{"compound": "anatase TiO2", "system": "substitutional Pt impurity at the Ti site (PtTi)", "method": "r²SCAN with HSE06 band edges", "remark": "not converged with the cell's size; spin-orbit coupling matters here, and is left out; less sure for a partly filled d or f shell; the carriers may be the host's own; a charge may not be stable; the host's gap is unsure", "ε(4+/3+) − E_v [eV]": 0.38, "E_c − ε(4+/3+) [eV]": 3.25}